Calculated properties

## PtGe (P63/mmc)
AM05 results
mean density of states in a window of roughly ±0.2 eV centred on E_F: 0.430 states/eV per atom

## In3GaS4Te2 (Cm), at 4.5 GPa
DFT (PBEsol) results
remark: doubtful: the average over energy may be far from the value at the Fermi level itself, and can even change the other way
mean density of states in a window of roughly ±0.2 eV centred on E_F: 0.082 states/eV per atom